- Cu [Fm-3m, No. 225], solute element Zn at the (100)-oriented free surface, referenced to substitutional Zn on a mid-terrace Cu site in the topmost layer, unreconstructed stepped (9 -1 1) with 11.4 Å terraces and step edges parallel to [011], one Zn every 7.6 Å along the step direction: r2SCAN+rVV10 on rescaled PBEsol geometries (remark: not checked against measurements) site energy (in place of a step-edge Cu atom) -0.02 eV, site energy (in place of a top-layer Cu atom at the step's foot) 0.12 eV, site energy (attached to the step as an adatom, with the extra Cu atom at the bulk's energy) 0.16 eV, site energy (as an adatom on the terrace, with the extra Cu atom at the bulk's energy) 0.60 eV
- 2H-AlN, C$_{\mathrm{Al}}$ center, net spin moment: 0 μB for charge +1, 1 μB for charge 0: HSE06 hybrid DFT transition level above valence band (+1/0) 3.91 eV, transition level below conduction band (+1/0) 1.69 eV
- aqueous cleavage of the Si-H bond of SiF$_{3}$-H by HF$_{2}$⁻ with NH$_{4}$⁺, 3 additional explicit water molecules, 1 M preassociated etchant, associative pathway: DLPNO-CCSD(T)/CBS//B3LYP-D4 plus ωB97M-V/SMD solvation (remark: this method missed its lab check; rough, as its top isn't a saddle) Gibbs energy barrier at 25 °C (largest rise from the reactants or any minimum reached first) 37.0 kJ/mol, log10 of the Eyring rate per bond in s⁻¹ (25 °C, 1 mol/L of preassociated etchant) 6.3
- the reaction N2H4* → 2 NH2* on Mo(110) precovered with 2.9 (CH3)3CN per nm², 1.75 nm² cell: optB88-vdW//rev-vdW-DF2 (remark: the same calculation in rev-vdW-DF2 missed its lab check on clean surfaces' barriers) activation barrier from the adsorbed reactant 0.30 eV, reverse activation barrier from the separately adsorbed products 3.22 eV
- RhF$_{6}$(ads) → RhF$_{5}$(ads) + F(ads) on Rh(111) at a B precoverage of 23.8 nm⁻², surface cell area 1.01 nm²: harmonic transition-state theory on optB88-vdW//rev-vdW-DF2 (remark: the same calculation in rev-vdW-DF2 missed its lab check on clean surfaces' barriers; the layer has a lower arrangement that the search missed; the surface itself rearranges; counts from the reactant's rearranged layer; may be too fast, as any rise to the separated fragments isn't counted) log10 of the reaction probability per collision from the gas (300 °C) 0.0
- Aurivillius-phase SrBi$_{2}$Ta$_{2}$O$_{9}$ [Cmc2$_{1}$, No. 36], Be$_{\mathrm{Bi}}$ center: DD-RSH-CAM (remark: this method missed its lab check) highest stable charge 3 e, lowest stable charge -1 e
- bare Ni(111) surface, ordered monolayer of the carboxylic acid C13H23F3O2 (R-COOH → RCOO* + ½ H2, R = 12,12,12-trifluorododecyl): optB88-vdW on rev-vdW-DF2 geometries (remark: this kind of calculation missed its lab check) packing density with the lowest energy per molecule (out of 3.21, 3.85 and 4.81) 4.81 molecules/nm²
- a single Mn adatom at a close-packed step of Al(100): DFT (PBEsol) (remark: the same calculation in r2SCAN+rVV10 missed its lab check on barriers; the adatom is metastable, as it's lower once it enters or rearranges the surface) hopping barrier on the upper terrace 0.939 eV, hopping barrier along the step's foot 0.445 eV, barrier for descending the step by a hop, from its upper edge 1.287 eV, Ehrlich-Schwoebel barrier by a hop (descent saddle less terrace saddle) 0.276 eV, barrier for descending the step by exchange, from its upper edge 0.108 eV, Ehrlich-Schwoebel barrier by exchange (descent saddle less terrace saddle) -0.903 eV
- beta-Si$_{3}$N$_{4}$ [P6$_{3}$/m, No. 176], Mg$_{\mathrm{Si}}$–Hf$_{\mathrm{Si}}$ center, total magnetic moment 1 μB for q = +1 and 0 μB for q = 0, metastable configuration at q = 0: r2SCAN meta-GGA (remark: one charge would lose its carrier to a band; depends on the cell's size; such barriers missed their lab check, and real ones can be far lower) classical capture barrier from the configuration-coordinate curves (hole capture at charge 0) 0.12 eV, Marcus capture barrier (hole capture at charge 0) 0.12 eV
- polar orthorhombic (Pca21) Hf0.5Zr0.5O2 with Ba on 3.12% of the cation sites and compensating vacancies on 1.56% of the O sites, (001) film at 0% biaxial strain, one quasi-random Zr16Hf15BaO63 cell, uniform polarization reversal through the tetragonal structure: r2SCAN+rVV10 (remark: the tetragonal structure is no minimum here, so the path may pass by others) mean travel of the anions relative to the cations 0.512 Å, effective charge of an anion over its travel -1.97 e
- the aqueous cleavage of the Hf-N bond of HfF3-NHHf(OH)3 (a cluster model of the oxidised surface of a nitride of Hf) by H3PO4, 3 further explicit waters, etchant at 1 mol/L, a path on which the metal first binds the new group: ωB97M-V/SMD//B3LYP-D4 (remark: this method missed its lab check; includes the metal's uptake of water; the metal may hold too few waters; forms with a further bridge, which can be much lower, were left out) electronic energy of the reactant complex relative to the separated reactants -279.2 kJ/mol, electronic energy of the first transition state relative to the separated reactants (Hf-O forms) -263.1 kJ/mol, electronic energy of the intermediate relative to the separated reactants (with the bond whole and a new group other than water on the metal) -339.1 kJ/mol, electronic energy of the second transition state relative to the separated reactants (Hf-N breaks) -261.1 kJ/mol, electronic energy of the product complex relative to the separated reactants -367.3 kJ/mol
- reaction Hf(CH3NCH2)(N(CH3)2)2(Cp)* → Hf(N(CH3)2)2(Cp)* + CH3NCH2* on Si-terminated HfSi(210) (axes b < c < a): r2SCAN+rVV10//rev-vdW-DF2 (remark: this method puts whole depositions too far uphill) reaction energy (each species adsorbed separately) -0.93 eV